AlInSc2O6 (R3, #146), on the lattice of Sc2GaAlO6 | GGA-PBE | mean nearest-neighbor separation: 1.954 Å | average of the 6 shortest interatomic distances from the In site: 2.167 Å
Ru9Nb2Ta (Cmmm, #65), +1.6% biaxial strain in the (100) plane, other dimensions held | r²SCAN | mean nearest-neighbor separation: 2.737 Å | minimum first-shell coordination distance d_min of Nb: 2.740 Å | maximum first-shell Nb–neighbour separation r_max: 2.785 Å